Os (space group P6_3/mmc, no. 194), freestanding NW (wire axis ∥ [0001], D = 1 nm), longitudinal transport at 300 K, 24 atoms per period
functional: PBEsol + non-self-consistent spin-orbit coupling on rescaled r2SCAN geometries
remark: not checked against measurements; functionals differ widely on its moments
ballistic conductance (Fermi level shifted by -0.2 eV): 7.98 G₀
ballistic conductance (Fermi level shifted by -0.1 eV): 7.54 G₀
ballistic conductance (Fermi level shifted by +0.1 eV): 10.5 G₀
ballistic conductance (Fermi level shifted by +0.2 eV): 8.97 G₀

ruthenium at a Σ5 coincidence-site-lattice symmetric tilt boundary in fcc Rh, (310) plane and [001] tilt axis, substituted for Rh, areal solute concentration 4.38 atoms/nm²
functional: r2SCAN + Landauer transport
remark: this method missed its lab check on pure metals' clean boundaries; may not be converged
specific resistance added to the clean boundary's: 0.047 fΩ m²
specific resistance: 0.572 fΩ m²
mean electron reflection probability: 57.5 %
Landauer conductance per area: 1.005 ×10¹⁵ S/m²

hydrogen transfer from adsorbed SiHOCH(CH2N(CH3)2)(CH3) to the Ni/Si-terminated NiSi(111) surface leaving adsorbed SiOCH(CH2N(CH3)2)(CH3)
functional: r2SCAN+rVV10//rev-vdW-DF2
remark: the same calculation in rev-vdW-DF2 missed its lab check; the surface itself rearranges; the saddle has no imaginary mode on a rigid slab
activation barrier from the adsorbed reactant: 0.35 eV

H-covered Ge(001)-2×1, strained by −3.0% in its plane, reaction H* + H* → H2(g) (recombinative desorption) with one atom from each of two neighbouring top atoms that aren't dimerised (GeH-H and GeH-H), 2.41 nm² cell
functional: transition-state theory on HSE06-D3(BJ)//r2SCAN+rVV10
remark: r2SCAN+rVV10 missed its lab check on barriers; a lower path may exist
log10 of the rate constant of crossing the barrier in s⁻¹ (300 °C): -3.2
log10 of the rate constant of crossing the barrier in s⁻¹ (400 °C): -0.4
log10 of the rate constant of crossing the barrier in s⁻¹ (500 °C): 1.7

AlSb, carbon replacing antimony (C(Sb)), defect charge of -1
functional: HSE06 (partly with r2SCAN force constants) + T-matrix
remark: not checked against measurements; the defect's scattering is probably a little low; a weak resonance can come from the cell's size
resonant phonon-scattering frequency: 3.3 THz

charge-compensated Y-doped tetragonal ZrO2 (P42/nmc) with Y on 6.25% of cation sites and vacancies on 1.56% of O sites, lattice-matched to the polar phase's (001) plane under -1% biaxial strain, own minimum-energy orientation, cation disorder from a single Zr30Y2O63 SQS
functional: DFT (r2SCAN)
remark: the same calculation in r2SCAN+rVV10 missed its lab check
energy relative to the polar Pca21 film: 3.9 meV per formula unit

amorphous Si3N4 with surface densities of 4.3 NH2 and 4.3 NH per nm², reaction N-H* + SiH3Me → N-SiH2Me* + H2 (SiH3Me = methylsilane), in-plane cell area 1.16 nm²
functional: HSE06-D3(BJ)//r2SCAN+rVV10
remark: not checked against measurements; its edge-sharing tetrahedra may be unusually reactive; one patch of a glass that a learned potential made; the slab has a lower form
reaction energy (from the separated reactants to the adsorbed products): -0.90 eV
reaction energy (from the separated reactants to the separated products): -0.80 eV
desorption energy of the gaseous product: 0.11 eV

the reaction Al(CH3CH(CH2)CH3)3* + TiCpCl3* → Al(CH3CH(CH2)CH3)3Cl* + TiCpCl2* on Al-terminated Al3Ti(110)
functional: rev-vdW-DF2
remark: this method puts whole depositions too far uphill
reaction energy (each species adsorbed separately): -0.95 eV

H3PO4-mediated Ge–Si bond hydrolysis in Ge(SiH3)(OH)2–SiH3 (SiGe cluster model) in water, explicit solvation by 3 extra waters, 1 molar etchant, direct channel, not via an adduct
functional: LC-ωPBE-D3(BJ)/SMD//B3LYP-D4
remark: this method missed its lab check
Gibbs energy of the reactant complex relative to the separated reactants (25 °C): 7.8 kJ/mol
Gibbs energy of the first transition state relative to the separated reactants (Ge-O forms, Ge-Si breaks and H transfer, 25 °C): 184.5 kJ/mol
Gibbs energy of the intermediate relative to the separated reactants (with the bond broken and a new group on the center, 25 °C): 172.7 kJ/mol
Gibbs energy of the second transition state relative to the separated reactants (H transfer, 25 °C): 182.4 kJ/mol
Gibbs energy of the product complex relative to the separated reactants (25 °C): 0.2 kJ/mol

atomic H adsorbed on Si(111), with one H on each top Si atom, θ = 0.87 nm⁻²
functional: r2SCAN+rVV10
remark: at best metastable, as a reacted form is lower in r2SCAN+rVV10; a bond of the surface opens; some Bader basins are ill defined
net Bader charge on the adsorbate: -0.66 e

electron-attachment-induced cleavage of vapor-phase ReOF5 into neutral ReF5 and the atomic oxygen anion
functional: ωB97M-V//ωB97X-D3(BJ)
remark: not checked against measurements; far from the other functionals
thermochemical threshold energy at 0 K: 3.11 eV

bare Mo(110), reaction [C4H10O3P]* + Mo(cht)(CO)3 → [C4H10O3P]Mo(cht)(CO)2* + CO (Mo(cht)(CO)3 = tricarbonyl(cycloheptatriene)molybdenum) at a full inhibitor layer of butylphosphonic acid (bound by BuPO3H2 → PC4H10O3* + ½ H2; 5.9 per nm²), less one molecule per cell,, 1.54 nm² cell, gas at 10 Pa
functional: transition-state theory on rev-vdW-DF2//r2SCAN+rVV10
remark: not checked against measurements; a structure isn't fully relaxed; from a constrained structure, not a true saddle; the final products' energy is unknown; the reference layer relaxed to a lower form; with estimated vibrations
log10 of the net rate per site in s⁻¹, ignoring competing reactions (150 °C): -57.9
log10 of the net rate per site in s⁻¹, ignoring competing reactions (250 °C): -47.7
log10 of the net rate per site in s⁻¹, ignoring competing reactions (350 °C): -40.7